Simulation summary

Task: estimate the ωB97M-V//ωB97X-D3(BJ) result for the gas-phase dissociative electron attachment e⁻ + NHMe → NMe + H⁻ (parent molecule: methylaminyl radical) (remark: not checked against measurements).
Answer: thermochemical threshold at 0 K 2.81 eV

Q: What does ωB97M-V//ωB97X-D3(BJ) give for the gas-phase ion-pair formation e⁻ + SnMe2Cl2 → SnMeCl2⁻ + CH3⁺ + e⁻ (remark: not checked against measurements)?
A: The thermochemical threshold at 0 K is 9.52 eV.

Task: estimate the PBE0-D3(BJ)//ωB97X-D3(BJ) result for the gas-phase dissociative ionization e⁻ + SiH2(NH2) → SiH(NH2)⁺ + H + 2 e⁻ (remark: not checked against measurements).
Answer: thermochemical threshold at 0 K 10.58 eV

Q: What does ωB97M-V//ωB97X-D3(BJ) give for the gas-phase dissociative electron attachment e⁻ + GeCp(OH) → Ge(OH)⁻ + Cp (remark: not checked against measurements)?
A: The thermochemical threshold at 0 K is 2.24 eV.

Q: What does CCSD(T)//ωB97X-D3(BJ) give for the gas-phase ion-pair dissociation e⁻ + MoO2(NH2) → MoO(NH2)⁺ + O⁻ + e⁻ (remark: not checked against measurements; some of this molecule's thresholds have a large triples correction)?
A: The thermochemical threshold at 0 K is 12.95 eV.

Q: What does B2GP-PLYP-D3(BJ)//ωB97X-D3(BJ) give for the gas-phase dissociative ionization e⁻ + AsEt2 → AsEt + C2H5⁺ + 2 e⁻ (remark: not checked against measurements)?
A: The thermochemical threshold at 0 K is 10.46 eV.

Q: What does PBE0-D3(BJ)//ωB97X-D3(BJ) give for the gas-phase dissociative electron attachment e⁻ + SnMe3Br → SnMe2Br + CH3⁻ (remark: not checked against measurements)?
A: The thermochemical threshold at 0 K is 2.90 eV.

Task: estimate the r²SCAN-D4//ωB97X-D3(BJ) result for the gas-phase dissociative electron attachment e⁻ + AlCl2(NSi2H6) → AlCl(NSi2H6)⁻ + Cl (remark: not checked against measurements).
Answer: thermochemical threshold at 0 K 2.93 eV